Calculated properties

GGA-PBEsol gives the band of the symmetric Ge-Si stretch of SiH2 bonded to two Ge (one mode per cell) at the reacting site after the step SiH2(g) → SiH2* (at neighbouring atoms of two dimers in one row (bare Ge and bare Ge)) on bare Si(001) slab with the (2×1) reconstruction (2.4 nm² supercell) (remark: the product may have lower forms; less sure, as it couples to atoms that were held) a harmonic wavenumber of 306 cm-1.

rev-vdW-DF2 gives the band of the symmetric N-C stretch of CH3 bonded to N (mixed with the rock of CH3 bonded to N; 2 modes per cell) at the reacting site before the step O-Hf(C5H5)(NMe2)2* → O-HfH(C5H5)(NMe2)* + MeN=CH2 (earlier: HfCp(NMe2)3 binds at O-H and loses NMe2 as HNMe2) on (101)-oriented alpha-cristobalite SiO2 with 4.9 Q3 Si-OH surface sites per nm² (1.6 nm² supercell) (remark: such values missed their lab check in r2SCAN+rVV10) a harmonic wavenumber (intensity-weighted mean) of 921 cm-1.

GGA-PBEsol gives the band of the symmetric N-H stretch of hydrogen-bonded NH2 bonded to two Si (one mode per cell) at the reacting site after the step N-MoF5* + NH3 → N-MoF4(NH2)* + HF (earlier: MoF6 binds at N-H and loses F as HF; one surface proton had also moved) on β-Si3N4(0001) with 6.0 NH2/nm² and 6.0 NH/nm² (1.5 nm² supercell) (remark: such values missed their lab check in r2SCAN+rVV10; the product may have lower forms) a harmonic wavenumber of 2716 cm-1.

rev-vdW-DF2 gives the band of the skeletal bend at Hf bonded to seven O (mixed with the skeletal bend at Mo bonded to Cl and four O; 3 modes per cell) at the reacting site after the step O-H* + MoO2Cl2 → O-MoO2Cl* + HCl on HfO2(-111) (monoclinic, hydroxylated, terminal OH 2.3/nm², bridging OH 2.3/nm²) (1.3 nm² supercell) (remark: such values missed their lab check in r2SCAN+rVV10; the product may have lower forms; less sure, as it couples to atoms that were held) a harmonic wavenumber (intensity-weighted mean) of 498 cm-1.